HSE03 predicts that the neutral point defect V_Cu (site 2 of 4) in trigonal gold copper iodide AuCu2I3 (P3m1) (36-atom cell) has a theoretical largest spacing between adjacent energy levels near the Fermi level of 1.653 eV and a theoretical gap between the highest occupied and lowest unoccupied levels of 0.000 eV.
r2SCAN meta-GGA predicts that the point defect Sb_Si in β-NaFeO2-type magnesium silicon nitride (1 in 8) has a theoretical largest spacing between adjacent energy levels near the Fermi level of 2.864 eV and a theoretical gap between the highest occupied and lowest unoccupied levels of 0.000 eV. Experimentally, undoped MgSiN2 (Pna21) has a band gap of 5.6 eV (X-ray emission and absorption).
rev-vdW-DF2 predicts that the (001) surface of monoclinic Ti2GeSi3 (P2/c) (8.6 Å film) has a vacuum work function of 4.09 eV.
HSE06@PBE predicts that the (11-20) surface of trigonal magnesium cadmium sulfide MgCdS2 (P3m1) (12.2 Å film) has a theoretical E_g of 3.25 eV.
SevenNet-l3i5+D3(BJ) (machine-learned potential) gives the neutral point defect V_O (site 2 of 4) in orthorhombic zirconium silicate (Imm2) (36-atom cell, from the pure elements) a defect formation energy of 5.34 eV.
DFT (PBE) gives the (0001) surface of β-tin nitride (P63/m) (8.7 Å film) a vacuum work function of 5.72 eV.
DFT (PBEsol) gives a sheet of Pb2SO an ionisation energy of 4.30 eV.
PET-OMAD-S (machine-learned potential) gives the (10-11) surface of rhombohedral lithium orthotellurate (R-3) (10.0 Å film) an E_surf of 0.53 J m-2.